DFT results

compound, symmetry, case, method, Bader charge of the K atom (defect charge +1) [e]
ordered Ga0.875Al0.125As, "F-43m, No. 216", "interstitial K (K_i), ordered phase of the alloy", DFT (r2SCAN), 0.61